Calculated properties

Task: estimate the r²SCAN+rVV10 result for a wurtzite Al₀.₆₇Sc₀.₃₃N(0001) capacitor with short-circuited W(110) electrodes (8 cation planes thick, ordered alloy with zigzag chains of the rarer cation, bcc W strained to fit the film, abrupt single-domain model, with 1/3 N added for each outermost cation at its top interface, polarized toward the top interface, planes counted from the interface that the polarization points away from) (remark: not checked against measurements).
Answer: mean cation Bader charge q_Bader in cation plane 7 2.22 e and mean cation Bader charge q_Bader in cation plane 8 2.14 e

Q: What does HSE06-D3(BJ)//r²SCAN+rVV10 give for the etch step (*O)SiF3 + HBr(g) → *OH + SiBrF3(g) (HBr breaking the last Si-O back bond; once the site has reacted with 2 HF) on α-cristobalite SiO₂(101) at a single-silanol coverage of 4.9 groups/nm² (in-plane cell area of 1.63 nm²) (remark: not checked against measurements; a proton is already shared or passed in the adsorbed state)?
A: The energy of adsorption before reaction (negative = favourable) is -0.39 eV.